{"formula": "CaNi5In", "sg": "R-3m", "xc": "r2SCAN", "electric field gradient Vzz at In [×10²¹ V/m²]": -0.99, "asymmetry parameter η of the In EFG tensor": 0.00, "magnitude of e²qQ/h at the In site [MHz]": 18.5, "position of the highest-frequency peak in the indium NQR spectrum [MHz]": 3.09}
{"formula": "C9H13NO3", "sg": "No. 4", "xc": "r2SCAN+rVV10", "electric field gradient Vzz at N [×10²¹ V/m²]": -3.31, "asymmetry parameter η of the N EFG tensor": 0.98, "magnitude of e²qQ/h at the N site [MHz]": 1.64, "position of the highest-frequency peak in the nitrogen NQR spectrum [MHz]": 1.63}
{"formula": "Pt5Ge2", "sg": "No. 15", "xc": "r2SCAN", "electric field gradient Vzz at Ge [×10²¹ V/m²]": 7.09, "asymmetry parameter η of the Ge EFG tensor": 0.67, "magnitude of e²qQ/h at the Ge site [MHz]": 33.6, "position of the highest-frequency peak in the germanium NQR spectrum [MHz]": 5.39}
{"formula": "Mo2SbSe2", "sg": "No. 11", "xc": "r2SCAN", "electric field gradient Vzz at Sb [×10²¹ V/m²]": 30.8, "asymmetry parameter η of the Sb EFG tensor": 0.36, "magnitude of e²qQ/h at the Sb site [MHz]": 404, "position of the highest-frequency peak in the antimony NQR spectrum [MHz]": 118}